Simulation summary

Crystal	Symmetry	Theory	Result	observed
AsCs3S4	Pnma, No. 62	r2SCAN+rVV10	calculated Eg^dir 2.69 eV	-
Ba3InP3	Pnma	r2SCAN+rVV10	calculated Eg^dir 0.84 eV	-
patronite S4V	-	r2SCAN+rVV10	calculated Eg^dir 1.37 eV	band gap 1.0 eV (approximate)
GaSe3Si	P-31m, No. 162	r2SCAN+rVV10	calculated Eg^dir 1.52 eV	-
O2V	P4/ncc, No. 130	r2SCAN+U	calculated Eg^dir 0.99 eV	-
orthoferrite FeO3Y	-	r2SCAN+U	calculated Eg^dir 2.69 eV	band gap 2.6 eV (n-type electrode)
BaO7SrTa2	Immm, No. 71	DFT-r2SCAN	calculated Eg^dir 3.21 eV; calculated band gap with SOC 2.73 eV	-
Cl6ZnZr	P-31c, No. 163	r2SCAN+rVV10	calculated Eg^dir 3.71 eV	-